Calculated properties

| Formula | Symmetry | Functional | Result |
|---|---|---|---|
| Mg₆Ga₅Sn | Immm, No. 71 | r²SCAN | elastic constant C11 83.8 GPa; elastic constant C12 38.4 GPa; elastic constant C13 31.5 GPa; elastic constant C22 100 GPa; elastic constant C23 36.3 GPa; elastic constant C33 85.8 GPa |
| Cu3Au | P63/mmc | r²SCAN | interband ε_2 at 3 eV 7.7; interband ε_2 at 5 eV 4.7 |
| Ni₂RhPt | I4/mmm, No. 139 | r²SCAN | reflectance (λ = 450 nm) 69 %; reflectance (λ = 550 nm) 71 %; reflectance (λ = 633 nm) 73 %; reflectance (λ = 650 nm) 73 % |
| Er | P63/mmc | r²SCAN | mean Er Bader volume 31.0 Å^3 |